First-principles data

Compound, Space group, Functional, V/N [Å³/atom]
CaPdPtGa2, "I-4m2, tetragonal", PET-OMat-S (machine-learned potential), 19.1
Na2MnSnI6, R3, MACE-MPA-0 (machine-learned potential), 38.4